formula & system & method & remark & result \\
\hline
interstitial In near the interface of amorphous SiO$_{2}$ on amorphous InGaZnO$_{4}$ (model 2) & within amorphous SiO$_{2}$, 0.6 Å off interface 1, attached to 6 O in charge state q = +3, to 6 O in charge state q = +1 & r2SCAN meta-GGA & one site in one model; one charge is only metastable; includes a wider rearrangement of the stack; not converged with the cell's size; the same calculation in HSE06 missed its lab check & +3/+2 trap level above the valence band edge of amorphous InGaZnO$_{4}$ 2.21 eV; +3/+1 trap level above the valence band edge of amorphous InGaZnO$_{4}$ 1.58 eV \\
t-phase Hf$_{0.25}$Zr$_{0.75}$O$_{2}$ (P42/nmc) with 6.25% La (cation-site basis) and 1.56% compensating O vacancies (O-site basis) & relaxed lattice parameters and positions (zero stress), one Zr$_{23}$Hf$_{7}$La$_{2}$O$_{63}$ SQS, no configurational averaging & r2SCAN meta-GGA & not checked against measurements; the tetragonal cell has distorted in this method & pseudocubic lattice parameter, shortest axis 5.126 angstrom; intermediate pseudocubic lattice parameter 5.136 angstrom; longest pseudocubic lattice parameter 5.261 angstrom \\